Computed values

According to DFT (PBEsol), Ag<sub>3</sub>PSe<sub>4</sub> (Pmn2<sub>1</sub>, No. 31) ((100) biaxial strain, ε = -0.8%) has a directional harmonic mean hole mass ⟨1/m<sub>h</sub>*⟩⁻¹ of 0.746 m_0, a strain-induced change in total energy of 0.788 meV atom⁻¹ and a mean biaxial stress (tension positive) of -0.654 GPa. According to r2SCAN meta-GGA, Ti<sub>5</sub>Co<sub>2</sub> (C2/c, No. 15) has a cell length a of 13.65 Å, a cell length b of 5.575 Å, a lattice parameter c of 5.619 Å, a crystal density of 5.556 g/cm^3, an avg. NN distance r<sub>NN</sub> of 2.329 Å and a conventional unit cell angle β of 92.94 °. At the DFT-LDA level, BaSb (P6<sub>3</sub>/mmc, No. 194) shows a calculated band-gap energy of 0.00 eV. According to SevenNet-l3i5 (machine-learned potential), Cd<sub>3</sub>Be<sub>2</sub>Te<sub>5</sub> (R3m, No. 160) has a C<sub>44</sub> of 13.05 GPa, a ν<sub>VRH</sub> of 0.335, a speed of sound (longitudinal, polycrystalline) of 3.313 km/s, a polycrystalline transverse sound velocity of 1.649 km/s and a Debye temperature from elastic constants of 175.5 K. According to WC, LiHg<sub>2</sub>AlSe<sub>4</sub> (I-4, No. 82) has a directional harmonic mean hole mass ⟨1/m<sub>h</sub>*⟩⁻¹ of 0.323 m_0, a modulus of rigidity (Hill average) of 13.59 GPa, a Hill Young's modulus E<sub>H</sub> of 37.12 GPa, a C<sub>11</sub> of 57.77 GPa and a C<sub>12</sub> of 42.20 GPa. At the r2SCAN meta-GGA level, MgAl (C2/m) shows a cell volume per atom of 18.9 A^3/atom. At the HSE06 hybrid DFT level, Rb<sub>4</sub>HfO<sub>4</sub> (I-42m, No. 121) shows a calculated band-gap energy of 3.44 eV. At the optB88-vdW level, cadmium polonide (F-43m, No. 216) shows a calculated band-gap energy of 0.00 eV.